At the rev-vdW-DF2 level, W2Ta2SSe7 [P3m1, no. 156] shows a heat of formation of -0.72 eV atom⁻¹.

At the GGA-PBEsol level, Hf2V2Si3Ge [Pm] (on the lattice of Hf2Ti2Si3Ge) shows a mean distance to the closest neighbouring atom of 2.517 Å and a mean bond length between the V site and its 7 nearest neighbours of 2.692 Å.